DFT results

MgTi2Mo (P4/mmm) by r²SCAN → average Bader volume of Mg 8.4 Å^3, average Bader volume of Ti 16.2 Å^3, average Bader volume of Mo 28.4 Å^3
Ta4W3Mo (Pmmm) by r²SCAN → small-sphere absorption in water over the 400–700 nm range 14 μm²/μm³, small-sphere absorption in water over the 700–1350 nm range 4.4 μm²/μm³
cupric nitrate (P-1) by r2SCAN+rVV10 → modulus of rigidity 21.0 GPa, Young's modulus (Y) 53.0 GPa, Poisson ratio 0.26, calculated density 3.32 g cm⁻³, bulk modulus of elasticity 32.5 GPa, A^U 2.5
AgHg2F6 (P42/mnm) by r²SCAN → average Bader volume of Ag 15.8 Å^3, average Bader volume of Hg 19.0 Å^3, average Bader volume of F 14.9 Å^3
FrAsS3 (Immm) by r2SCAN+rVV10 → shortest As–S distance 2.10 Å, shortest Fr–S distance 3.68 Å
Zr2IrPt (Pmc21) by r²SCAN → C44 38.2 GPa, C55 75.2 GPa, C66 63.9 GPa
PdAu4In (C2/m) by r²SCAN → bulk elastic modulus 143 GPa
Ba2Mg6In3 (P-62m) by r²SCAN → small-sphere absorption in water over the 400–700 nm range 20 μm²/μm³, small-sphere absorption in water over the 700–1350 nm range 7.1 μm²/μm³
Ca2PdIn3 (Pmm2) by r²SCAN → imaginary part of the dielectric constant due to interband transitions at 0.5 eV 21, imaginary part of the dielectric constant due to interband transitions at 0.75 eV 24, imaginary part of the dielectric constant due to interband transitions at 1 eV 24, imaginary part of the dielectric constant due to interband transitions at 1.25 eV 14, imaginary part of the dielectric constant due to interband transitions at 1.5 eV 20, imaginary part of the dielectric constant due to interband transitions at 2 eV 20
Y3PtSe2 (Fddd) by r²SCAN → shortest Y–Pt distance 2.80 Å, shortest Y–Se distance 2.91 Å
PdCu5Zn2 (Pbam) by r²SCAN → free-carrier plasma frequency 6.19 eV, root mean square (RMS) electron velocity on the Fermi surface 7.63 ×10⁵ m/s, ρ·λ 10.3 ×10⁻¹⁶ Ω m², min. plasma freq. 5.76 eV, highest plasma frequency ωp in any direction 6.68 eV, ρλ along the most favorable axis 9.32 ×10⁻¹⁶ Ω m²
Rb3Na3CaBr8 (R-3m) by r2SCAN+rVV10 → CBM effective mass 0.39 m_0
Pd6Al (R-3m) by r²SCAN → imaginary part of the dielectric constant due to interband transitions at 0.5 eV 118, imaginary part of the dielectric constant due to interband transitions at 0.75 eV 47, imaginary part of the dielectric constant due to interband transitions at 1 eV 38, imaginary part of the dielectric constant due to interband transitions at 1.25 eV 29, imaginary part of the dielectric constant due to interband transitions at 1.5 eV 24, imaginary part of the dielectric constant due to interband transitions at 2 eV 17
ZrCuAg (P-6m2) by r²SCAN → magnitude of the Cu quadrupole coupling constant 22.2 MHz, maximum copper nuclear quadrupole resonance (NQR) frequency 11.1 MHz, principal EFG component Vzz at the Ag site 9.36 ×10²¹ V/m², EFG asymmetry (Ag) 0.00
kremersite ((NH4)2FeCl5·H2O) by r2SCAN+U+rVV10 → magnetic moment per atom 0.00 μ_B/atom
Sr2AcSbO6 (P21/c) by r²SCAN → shortest Sb–O distance 2.00 Å, shortest Ac–O distance 2.43 Å, shortest Sr–O distance 2.52 Å